First-principles data

| Formula | System | Theory | Remark | Result |
|---|---|---|---|---|
| Rh self-diffusion along the Σ5 (001) twist grain boundary in fcc Rh | - | r2SCAN meta-GGA | this method missed its lab check | Em^vac along [310] for Rh 0.37 eV; Em^vac along [-130] for Rh 0.38 eV |
| Rh self-diffusion along the coincidence interface of Rh(111) with O-terminated α-quartz SiO2(0001) | 13:4 supercell match, relative rotation 13.9°, with the strain (-1.5% and -1.5%) applied to SiO2 | r2SCAN meta-GGA | this method missed its lab check; an idealized interface | Em^vac along [-101] for Rh 1.78 eV; Em^vac along [1-21] for Rh 1.78 eV |
| Rh self-diffusion along the coincidence interface of Rh(111) with Si-terminated 3C-SiC(111) | matched at 4:3 surface cells, rotated by 30°, SiC strained by 0.7% and 0.7% | DFT (PBEsol) | the same calculation in r2SCAN missed its lab check; an idealized interface; may depend on the cell's width | Em^vac along [-101] for Rh 1.67 eV; Em^vac along [1-21] for Rh 1.67 eV |